Calculated properties

compound & space group & system & theory & remark & result \\
\hline
SiC7 & Cm & - & r2SCAN meta-GGA & - & density 3.389 g/cm³; mean distance to the nearest neighbour 1.595 Å; lattice constant a 10.00 Å; lattice constant b 2.651 Å; lattice constant c 4.662 Å; β of the conventional cell 117.2 ° \\
Ta$_{7}$Ni & Im$\bar{3}$m & - & r2SCAN meta-GGA & - & density 16.11 g/cm³; mean distance to the nearest neighbour 2.810 Å; lattice constant a 6.488 Å; mean distance from the Ta site to its 8 nearest neighbours 2.810 Å \\
In$_{2}$RuAlO$_{6}$ & R$\bar{3}$ & - & r2SCAN meta-GGA & - & density 6.935 g/cm³; mean distance to the nearest neighbour 1.962 Å; lattice constant a 5.343 Å; lattice constant c 13.18 Å; mean distance from the In site to its 6 nearest neighbours 2.251 Å \\
Ti2Br5Cl & Amm2 & - & r²SCAN+D3(BJ) & - & density 4.000 g/cm³; mean distance to the nearest neighbour 2.495 Å; lattice constant a 5.914 Å; lattice constant b 11.47 Å; lattice constant c 6.497 Å; mean distance from the Ti site to its 8 nearest neighbours 2.639 Å \\
Mg$_{2}$Ge$_{2}$P$_{3}$As & Amm2 & ordered, space group P1, 50% unlike pairs & r2SCAN meta-GGA & - & density 3.249 g/cm³; mean distance to the nearest neighbour 2.371 Å; lattice constant a 8.180 Å; lattice constant b 7.987 Å; lattice constant c 11.32 Å \\
UFeSn & P$\bar{6}$2m & - & DFT (PBEsol) & doubtful & density 12.45 g/cm³; mean distance to the nearest neighbour 2.717 Å; lattice constant a 6.968 Å; lattice constant c 3.925 Å; mean distance from the Sn site to its 6 nearest neighbours 2.774 Å \\
cubic CaRuO3 & Pm-3m & - & r2SCAN meta-GGA & - & density 5.333 g/cm³; mean distance to the nearest neighbour 2.107 Å; lattice constant a 3.891 Å; mean distance from the Ru site to its 6 nearest neighbours 1.945 Å \\
Pb$_{2}$H$_{4}$O$_{2}$SSe & Pc & - & r²SCAN+rVV10 & - & density 5.515 g/cm³; mean distance to the nearest neighbour 1.518 Å; lattice constant a 6.334 Å; lattice constant b 6.285 Å; lattice constant c 9.365 Å; β of the conventional cell 114.9 ° \\
Ba3Pb4 & Immm & - & r2SCAN meta-GGA & - & density 7.172 g/cm³; mean distance to the nearest neighbour 3.359 Å; lattice constant a 4.867 Å; lattice constant b 5.303 Å; lattice constant c 22.26 Å; mean distance from the Pb site to its first shell of neighbours 3.084 Å \\
InAlTe2 & Cm & - & r2SCAN meta-GGA & - & density 5.020 g/cm³; mean distance to the nearest neighbour 2.769 Å; lattice constant a 6.908 Å; lattice constant b 12.71 Å; lattice constant c 6.897 Å; β of the conventional cell 119.9 ° \\
Rb2MgGeS4 & I-42m & - & DFT (PBEsol) & - & density 3.271 g/cm³; mean distance to the nearest neighbour 2.521 Å; lattice constant a 7.891 Å; lattice constant c 6.457 Å; mean distance from the Rb site to its 10 nearest neighbours 3.364 Å \\
Mn2Co21B6 & Fm-3m & +1.5% biaxial strain in the (001) plane & DFT (PBEsol) & - & density 8.517 g/cm³; mean distance to the nearest neighbour 2.087 Å; shortest distance from Mn to its first shell of neighbours 2.335 Å; longest distance from Mn to its first shell of neighbours 2.335 Å; strain normal to the (001) plane -1.289 % \\
CoAg$_{2}$Cu & P4/mmm & - & r2SCAN meta-GGA & - & density 9.709 g/cm³; mean distance to the nearest neighbour 2.721 Å; lattice constant a 2.730 Å; lattice constant c 7.763 Å; mean distance from the Ag site to its 12 nearest neighbours 2.735 Å \\
AgHg$_{2}$InS$_{4}$ & Pmn2$_{1}$ & - & r2SCAN meta-GGA & - & density 6.160 g/cm³; mean distance to the nearest neighbour 2.511 Å; lattice constant a 8.335 Å; lattice constant b 7.161 Å; lattice constant c 6.793 Å; mean distance from the Ag site to its 4 nearest neighbours 2.556 Å \\
WHf4CN4 & I4mm, No. 107 & - & r2SCAN meta-GGA & - & density 14.05 g/cm³; mean distance to the nearest neighbour 2.224 Å; lattice constant a 3.172 Å; lattice constant c 22.69 Å; mean distance from the W site to its 6 nearest neighbours 2.252 Å \\
Zr$_{5}$Al$_{2}$C$_{3}$ & R$\bar{3}$m & - & r2SCAN meta-GGA & - & density 5.476 g/cm³; mean distance to the nearest neighbour 2.443 Å; lattice constant a 3.330 Å; lattice constant c 51.74 Å; mean distance from the Zr site to its first shell of neighbours 2.316 Å \\